Within r²SCAN+rVV10, C10H8ClN3O2 in P-1 is found to have a bulk/shear modulus ratio of 2.25, a compressional wave velocity of 3.36 km/s, a transverse sound velocity of 1.78 km/s, an average acoustic velocity of 1.99 km/s, a θ_Debye of 269 K and a κph,min of 0.80 W m⁻¹ K⁻¹. C13H11NO4 in P-1 was studied in r²SCAN+rVV10, where its bulk/shear modulus ratio equals 2.09, its compressional wave velocity equals 3.70 km/s, its transverse sound velocity equals 2.00 km/s, its average acoustic velocity equals 2.23 km/s, its θ_Debye equals 317 K and its κph,min equals 0.98 W m⁻¹ K⁻¹.